DFT results

BiTaS$_{4}$ (P$\bar{6}$m2, No. 187), germanium substituting for bismuth, 1 in 4
functional: MACE-MPA-0 (machine-learned potential)
remark: doubtful: it includes the strain energy of another functional's geometry
substitution energy: -0.27 eV

W$_{3}$MoS$_{8}$ (P$\bar{6}$m2, No. 187), chlorine substituting for sulfur (site 2 of 4), 1 in 24
functional: rVV10
substitution energy: 1.43 eV

zirconium sulfocarbide MAX phase, nitrogen substituting for sulfur, 1 in 8
functional: PET-OMat-S (machine-learned potential)
substitution energy: 1.49 eV

WMoO$_{6}$ (P4mm, No. 99), niobium substituting for tungsten, 1 in 4
functional: BLYP
remark: doubtful: it includes the strain energy of another functional's geometry
substitution energy: -0.07 eV

WCrAl$_{10}$ (P312, No. 149), zinc substituting for aluminum (site 2 of 5), 1 in 30
functional: r2SCAN
substitution energy: 0.64 eV

SnSi$_{4}$C$_{5}$ (I$\bar{4}$m2, No. 119), nitrogen substituting for carbon (site 1 of 3), 1 in 25
functional: PBE+D3
remark: doubtful: it includes the strain energy of another functional's geometry
substitution energy: -0.62 eV

SiGe (P$\bar{6}$m2, No. 187), gallium substituting for silicon (next to 4 Si), 1 in 36
functional: revPBE
remark: doubtful: it includes the strain energy of another functional's geometry
substitution energy: 0.12 eV

InGaZnO4 (R3m), Hg substituting for Ga, 1 in 4
functional: r2SCAN
remark: doubtful: it includes the strain energy of another functional's geometry
substitution energy: 6.11 eV

GaBP$_{2}$ (R3m, No. 160), zinc substituting for gallium, under +1% of biaxial strain in the (0001) plane ({111} on the underlying cubic axes), 1 in 7
functional: PET-OMat-S (machine-learned potential)
substitution energy: 0.52 eV

Li$_{2}$ZrWO$_{6}$ (R3, No. 146), molybdenum substituting for tungsten, 1 in 4
functional: PBE
remark: doubtful: it includes the strain energy of another functional's geometry
substitution energy: 0.77 eV

WMoSe3Te (P3m1), As substituting for Te, 1 in 4
functional: LAK
remark: doubtful: it includes the strain energy of another functional's geometry
substitution energy: 0.40 eV

CoNiSi$_{4}$ (P4/nmm, No. 129), indium substituting for silicon (next to 4 Co), 1 in 32
functional: PBEsol
remark: doubtful: it includes the strain energy of another functional's geometry
substitution energy: 1.85 eV

Co$_{3}$Si (P6$_{3}$/mmc, No. 194), iron substituting for cobalt, 1 in 18
functional: AM05
remark: doubtful: it includes the strain energy of another functional's geometry
substitution energy: 0.11 eV

Cd2ZnTe3 (Cm), Ag substituting for Zn, 1 in 5
functional: PBEsol
substitution energy: 1.18 eV

MgIn2S4 (I41/amd), Sn substituting for In, 1 in 8
functional: RPBE
remark: doubtful: it includes the strain energy of another functional's geometry
substitution energy: 0.93 eV

Al2GaBNP3 (Amm2), C substituting for N, 1 in 4
functional: PBE
remark: doubtful: it includes the strain energy of another functional's geometry
substitution energy: 2.27 eV

LaIrGe$_{3}$ (I4mm, No. 107), antimony substituting for germanium (5-fold site), 1 in 15
functional: PBE
substitution energy: 0.45 eV

ZrTaC$_{2}$ (R$\bar{3}$m, No. 166), hafnium substituting for tantalum, 1 in 7
functional: PET-MAD-S 1.6 (machine-learned potential)
substitution energy: -0.83 eV

BaIr$_{2}$P$_{2}$ (I4/mmm, No. 139), selenium substituting for phosphorus, 1 in 10
functional: PBEsol
substitution energy: 0.93 eV

HfZrTiN$_{3}$ (P3m1, No. 156), niobium substituting for titanium, 1 in 4
functional: PET-OMat-S (machine-learned potential)
substitution energy: 1.43 eV

WGeSi (Amm2, No. 38), gallium substituting for germanium (next to 5 Ge and 5 W), 1 in 8
functional: vdW-DF-cx
remark: doubtful: it includes the strain energy of another functional's geometry
substitution energy: -0.30 eV

Au$_{3}$Cu (P4/mmm, No. 123), iron substituting for copper, 1 in 8
functional: LDA
remark: doubtful: it includes the strain energy of another functional's geometry
substitution energy: 0.78 eV

SnGeCSi$_{5}$ (P1, No. 1), aluminum substituting for germanium, 1 in 4
functional: r2SCAN
substitution energy: 0.11 eV

HfTi$_{3}$N$_{4}$ (R$\bar{3}$m, No. 166), tungsten substituting for titanium (site 2 of 2), 1 in 12
functional: PET-MAD-S 1.6 (machine-learned potential)
substitution energy: 4.01 eV